First-principles data

With r²SCAN, we obtain for orthorhombic EuAu2 [#74] a theoretical density of 12.84 g/cc, a cohesion energy of 3.83 eV/atom and a D(EF) of 0.42 per eV per atom.

Calculations on VAu3 [P4/mmm] with DFT-LDA yield a theoretical density of 17.05 g/cc and a D(EF) of 0.76 per eV per atom.

With r²SCAN, we obtain for orthorhombic K2PdBi2 [#63] a theoretical density of 5.35 g/cc and a cohesion energy of 2.53 eV/atom.

With r2SCAN+U, we obtain for rhombohedral MgZr5V4F30 [#148] a theoretical density of 3.19 g/cc and an E_compound − E_competing phases of 2 meV per atom.

With r²SCAN, we obtain for monoclinic TlBa2NbO6 [#12] a theoretical density of 7.41 g/cc, an E_compound − E_competing phases of -28 meV per atom and a cohesion energy of 5.57 eV/atom.

With r²SCAN, we obtain for tetragonal LaMgIrIn4 [#123] a theoretical density of 8.03 g/cc, an E_compound − E_competing phases of 48 meV per atom, a cohesion energy of 3.67 eV/atom and a D(EF) of 0.35 per eV per atom.

Calculations on tetragonal platinum manganese [#141] with GGA-PBE yield a theoretical density of 14.18 g/cc, an E_compound − E_competing phases of 86 meV per atom, a cohesion energy of 5.10 eV/atom and a D(EF) of 0.43 per eV per atom.

Calculations on orthorhombic Tl2PbO2 [#63] with r2SCAN+rVV10 yield a theoretical density of 9.65 g/cc and a cohesion energy of 3.60 eV/atom.

Calculations on monoclinic potassium hexafluorocobaltate(III) [#14] with r2SCAN+U yield a theoretical density of 3.11 g/cc and an E_compound − E_competing phases of -24 meV per atom. Measurements on K3CoF6 (cubic, Fm-3m) find a density of 3.11 g/cm³.

With r²SCAN, we obtain for tetragonal copper(I) perrhenate [#82] a theoretical density of 3.86 g/cc, an E_compound − E_competing phases of 37 meV per atom and a cohesion energy of 5.20 eV/atom. Measurements on CuReO4 (phase not stated) find a density of 5.7 g/cm³.

Calculations on cubic LiScSn [#216] with GGA-PBE yield a theoretical density of 4.47 g/cc, an E_compound − E_competing phases of 230 meV per atom, a cohesion energy of 3.32 eV/atom and a D(EF) of 0.20 per eV per atom.

Calculations on monoclinic sodium ditungstate [#8] with r2SCAN+U yield a theoretical density of 5.82 g/cc and an E_compound − E_competing phases of 37 meV per atom.